Simulation summary

| compound | symmetry | system | functional | result |
|---|---|---|---|---|
| tetragonal lithium metaborate | - | +1.5% biaxial strain in (001), no Poisson relaxation | PET-OMAD-S (machine-learned potential) | strain energy 3.540 meV atom⁻¹; average in-plane stress (σ$_{xx}$ + σ$_{yy}$)/2 (tensile > 0) 5.109 GPa |
| zinc-blende aluminium arsenide | F$\bar{4}$3m | under uniaxial strain of +0.8% in the [001] direction | DFT (PBEsol) | strain energy 0.321 meV atom⁻¹; stress along the uniaxial loading direction (positive for tension) 0.582 GPa |
| zinc-blende GaAs | F-43m | +4.5% biaxial strain in the (001) plane | DFT (PBE) | strain energy 27.78 meV atom⁻¹; average in-plane stress (σ$_{xx}$ + σ$_{yy}$)/2 (tensile > 0) 3.977 GPa |
| rutile stannic oxide | - | -3% biaxial strain in (001), no Poisson relaxation | r2SCAN meta-GGA | strain energy 34.27 meV atom⁻¹; average in-plane stress (σ$_{xx}$ + σ$_{yy}$)/2 (tensile > 0) -15.72 GPa |
| rock-salt SrTe | Fm-3m | -2% uniaxial strain along [001] | DFT (PBEsol) | strain energy 4.235 meV atom⁻¹; stress along the uniaxial loading direction (positive for tension) -1.911 GPa |
| beta-elemental tin | - | +2% biaxial strain in (001), no Poisson relaxation | GFN1-xTB (tight binding) | strain energy 14.13 meV atom⁻¹; average in-plane stress (σ$_{xx}$ + σ$_{yy}$)/2 (tensile > 0) 4.866 GPa |
| half-Heusler titanium cobalt antimonide | - | under biaxial strain of -1.2% in the (001) plane | DFT (PBEsol) | strain energy 5.077 meV atom⁻¹; average in-plane stress (σ$_{xx}$ + σ$_{yy}$)/2 (tensile > 0) -3.998 GPa |
| trigonal TiSiC$_{2}$ | P3m1 | under uniaxial strain of -1% in the [1$\bar{1}$00] direction | r2SCAN meta-GGA | strain energy 1.062 meV atom⁻¹; stress along the uniaxial loading direction (positive for tension) -2.823 GPa |
| cubic dimagnesium silicide | Fm$\bar{3}$m | under biaxial strain of -0.5% in the (110) plane | DFT (PBEsol) | strain energy 0.454 meV atom⁻¹; average in-plane stress (σ$_{xx}$ + σ$_{yy}$)/2 (tensile > 0) -0.683 GPa |
| rhombohedral AlBNAs | R3m | under biaxial strain of +0.8% in the (10$\bar{1}$0) plane | r2SCAN meta-GGA | strain energy 1.824 meV atom⁻¹; average in-plane stress (σ$_{xx}$ + σ$_{yy}$)/2 (tensile > 0) 3.011 GPa |
| wurtzite AlN | P63mc | +3% uniaxial strain along [11-20] | PET-OMAD-S (machine-learned potential) | strain energy 8.507 meV atom⁻¹; stress along the uniaxial loading direction (positive for tension) 8.499 GPa |
| tetragonal BaCu$_{2}$S$_{2}$ | I4/mmm | under biaxial strain of +1% in the (001) plane | AM05 | strain energy 1.500 meV atom⁻¹; average in-plane stress (σ$_{xx}$ + σ$_{yy}$)/2 (tensile > 0) 1.226 GPa |
| tetragonal GaAlN$_{2}$ | P4/mmm | under uniaxial strain of -1.5% in the [110] direction | revPBE+D3(BJ) | strain energy 2.144 meV atom⁻¹; stress along the uniaxial loading direction (positive for tension) -5.329 GPa |
| hexagonal carborundum | P$\bar{6}$m2 | -1.5% biaxial strain in (0001), no Poisson relaxation | rev-vdW-DF2 | strain energy 14.16 meV atom⁻¹; average in-plane stress (σ$_{xx}$ + σ$_{yy}$)/2 (tensile > 0) -11.18 GPa |
| 3R-calcium disilicide | R$\bar{3}$m | under uniaxial strain of +1.2% in the [11$\bar{2}$0] direction | PET-OMat-S (machine-learned potential) | strain energy 1.191 meV atom⁻¹; stress along the uniaxial loading direction (positive for tension) 1.341 GPa |
| hexagonal trilithium arsenide | P6$_{3}$/mmc | under uniaxial strain of +1% in the [0001] direction | PET-OMat-S (machine-learned potential) | strain energy 0.480 meV atom⁻¹; stress along the uniaxial loading direction (positive for tension) 0.931 GPa |
| rhombohedral Al$_{2}$NP | R3m | under biaxial strain of -2.4% in the (0001) plane | PET-MAD-S 1.6+D3(BJ) (machine-learned potential) | strain energy 12.40 meV atom⁻¹; average in-plane stress (σ$_{xx}$ + σ$_{yy}$)/2 (tensile > 0) -5.723 GPa |
| tetragonal InAlSb$_{2}$ | P$\bar{4}$m2 | under biaxial strain of -1.5% in the (001) plane | DFT-LDA | strain energy 3.328 meV atom⁻¹; average in-plane stress (σ$_{xx}$ + σ$_{yy}$)/2 (tensile > 0) -1.159 GPa |
| Be | P63/mmc | +1.5% biaxial strain in the (10-10) plane | MACE-MPA-0 (machine-learned potential) | strain energy 3.784 meV atom⁻¹; average in-plane stress (σ$_{xx}$ + σ$_{yy}$)/2 (tensile > 0) 4.954 GPa |
| cubic beryllium telluride | F$\bar{4}$3m | under biaxial strain of -0.8% in the (001) plane | LAK | strain energy 1.057 meV atom⁻¹; average in-plane stress (σ$_{xx}$ + σ$_{yy}$)/2 (tensile > 0) -0.914 GPa |
| cubic potassium tantalum oxide | Pm$\bar{3}$m | under biaxial strain of -1% in the (001) plane | PW91 | strain energy 4.114 meV atom⁻¹; average in-plane stress (σ$_{xx}$ + σ$_{yy}$)/2 (tensile > 0) -4.981 GPa |
| AlBAs2 | P-4m2 | +1% uniaxial strain along [100], other dimensions held | optB88-vdW | strain energy 0.987 meV atom⁻¹; stress along the uniaxial loading direction (positive for tension) 1.670 GPa |
| B1 magnesium sulphide | - | uniaxial [110] strain of +3%, laterally clamped | r2SCAN meta-GGA | strain energy 7.350 meV atom⁻¹; stress along the uniaxial loading direction (positive for tension) 4.340 GPa |
| cubic lanthanum hexaboride | Pm$\bar{3}$m | under uniaxial strain of +3% in the [001] direction | SevenNet-0 (machine-learned potential) | strain energy 7.961 meV atom⁻¹; stress along the uniaxial loading direction (positive for tension) 8.296 GPa |